At the r2SCAN meta-GGA level, MgPt$_3$Zn$_2$ (space group P4/mmm, no. 123) shows an unscreened Drude plasma frequency ħω_p of 6.90 eV, a minimum unscreened plasma energy over polarizations of 6.70 eV, an energy of the lowest plasmon mode of 14.92 eV, a −ε$_1$/ε$_2$ at 633 nm of 0.44, a solar absorptance of an opaque sample of 34 % and a visible transmittance T$_{vis}$ at a film thickness of 10 nm of 29 %.
At the r2SCAN meta-GGA level, Ti$_3$NbIn$_2$ (space group P4/mmm, no. 123) shows an unscreened Drude plasma frequency ħω_p of 3.16 eV, a minimum unscreened plasma energy over polarizations of 1.22 eV, an energy of the lowest plasmon mode of 14.38 eV, a solar absorptance of an opaque sample of 45 %, a visible transmittance T$_{vis}$ at a film thickness of 10 nm of 22 % and a width of the photon-energy range with hyperbolic dispersion of 0.04 eV.
According to r2SCAN meta-GGA, LaRh$_2$Al$_5$ (space group Immm, no. 71) has an unscreened Drude plasma frequency ħω_p of 4.89 eV, a minimum unscreened plasma energy over polarizations of 3.73 eV, an energy of the lowest plasmon mode of 14.91 eV, a −ε$_1$/ε$_2$ at 633 nm of 0.24, a solar absorptance of an opaque sample of 39 % and a visible transmittance T$_{vis}$ at a film thickness of 10 nm of 30 %.
According to r2SCAN meta-GGA, Ba3Nb2O7 (space group I4/mmm) has an unscreened Drude plasma frequency ħω_p of 3.30 eV, a minimum unscreened plasma energy over polarizations of 0.95 eV, an energy of the lowest plasmon mode of 1.96 eV, an energy width of the transparent range above the plasmon of 2.36 eV, a solar absorptance of an opaque sample of 52 % and a visible transmittance T$_{vis}$ at a film thickness of 10 nm of 97 %.
According to r2SCAN meta-GGA, HfTi$_2$Mn (space group Immm, no. 71) has an unscreened Drude plasma frequency ħω_p of 3.73 eV, a minimum unscreened plasma energy over polarizations of 3.42 eV, an energy of the lowest plasmon mode of 9.47 eV, a solar absorptance of an opaque sample of 43 %, a visible transmittance T$_{vis}$ at a film thickness of 10 nm of 14 % and a width of the photon-energy range with hyperbolic dispersion of 0.00 eV.
According to r2SCAN meta-GGA, ZrIn$_2$Al (space group I$\bar{4}$m2, no. 119) has an unscreened Drude plasma frequency ħω_p of 4.50 eV, a minimum unscreened plasma energy over polarizations of 4.22 eV, an energy of the lowest plasmon mode of 13.54 eV, a solar absorptance of an opaque sample of 47 %, a visible transmittance T$_{vis}$ at a film thickness of 10 nm of 13 % and a width of the photon-energy range with hyperbolic dispersion of 0.00 eV.
According to r2SCAN meta-GGA, Y$_2$CuIn (space group P4/mmm, no. 123) has an unscreened Drude plasma frequency ħω_p of 3.99 eV, a minimum unscreened plasma energy over polarizations of 3.79 eV, an energy of the lowest plasmon mode of 12.37 eV, a solar absorptance of an opaque sample of 47 %, a visible transmittance T$_{vis}$ at a film thickness of 10 nm of 27 % and a width of the photon-energy range with hyperbolic dispersion of 0.00 eV.
At the r2SCAN meta-GGA level, Ba$_8$PdAu$_4$ (space group R$\bar{3}$m, no. 166) shows an unscreened Drude plasma frequency ħω_p of 1.90 eV, a minimum unscreened plasma energy over polarizations of 1.82 eV, an energy of the lowest plasmon mode of 3.02 eV, an energy width of the transparent range above the plasmon of 0.00 eV, a −ε$_1$/ε$_2$ at 633 nm of 0.75 and a solar absorptance of an opaque sample of 43 %.
At the r2SCAN meta-GGA level, Co$_2$SiP (space group P2$_1$/c, no. 14) shows an unscreened Drude plasma frequency ħω_p of 2.73 eV, a minimum unscreened plasma energy over polarizations of 2.05 eV, an energy of the lowest plasmon mode of 22.01 eV, a solar absorptance of an opaque sample of 52 %, a visible transmittance T$_{vis}$ at a film thickness of 10 nm of 23 % and a width of the photon-energy range with hyperbolic dispersion of 0.00 eV.
According to r2SCAN meta-GGA, ordered CaAu$_2$In$_{0.5}$Al$_{1.5}$ (space group P$\bar{4}$m2, no. 115) has an unscreened Drude plasma frequency ħω_p of 5.29 eV, a minimum unscreened plasma energy over polarizations of 3.07 eV, an energy of the lowest plasmon mode of 8.26 eV, a −ε$_1$/ε$_2$ at 633 nm of 0.68, a solar absorptance of an opaque sample of 28 % and a visible transmittance T$_{vis}$ at a film thickness of 10 nm of 27 %.
According to r2SCAN meta-GGA, Ca2Rh2Si (space group C2/c) has an unscreened Drude plasma frequency ħω_p of 2.81 eV, a minimum unscreened plasma energy over polarizations of 1.72 eV, an energy of the lowest plasmon mode of 11.40 eV, a solar absorptance of an opaque sample of 47 %, a visible transmittance T$_{vis}$ at a film thickness of 10 nm of 28 % and a width of the photon-energy range with hyperbolic dispersion of 0.00 eV.
At the r2SCAN meta-GGA level, Ca6Ag5Sn (space group Immm) shows an unscreened Drude plasma frequency ħω_p of 4.09 eV, a minimum unscreened plasma energy over polarizations of 3.83 eV, an energy of the lowest plasmon mode of 10.38 eV, a −ε$_1$/ε$_2$ at 633 nm of 0.93, a solar absorptance of an opaque sample of 34 % and a visible transmittance T$_{vis}$ at a film thickness of 10 nm of 48 %.